{"compound": "TiCoNiGa", "space_group": "I-4m2", "system": "under an applied pressure of 4 GPa", "method": "r2SCAN meta-GGA", "electronic DOS in a window of about ±0.2 eV centered on the Fermi energy [states/eV per atom]": 0.508, "mean carrier speed at the Fermi energy [10⁵ m/s]": 2.107}
{"compound": "PbSiO4", "space_group": "I-4", "method": "DFT-LDA", "remark": "doubtful: it relaxed to a cell whose proportions differ from the given one's by over 8%", "atomic volume [Å^3/atom]": 17.1}
{"compound": "SrLa2Zn3", "space_group": "P4/mmm", "method": "PET-MAD-S 1.6 (machine-learned potential)", "C44 [GPa]": 22.24, "Poisson's ratio νH in the Hill approximation": 0.297, "polycrystalline longitudinal elastic wave velocity vl [km s⁻¹]": 3.284, "vt (polycrystal) [km s⁻¹]": 1.765, "Debye temperature from elastic constants [K]": 194.9}
{"compound": "K2PdO2", "space_group": "Cmc2_1", "method": "BLYP", "remark": "doubtful: it includes the strain energy of another functional's geometry", "formation energy from the elements [eV/atom]": -1.14}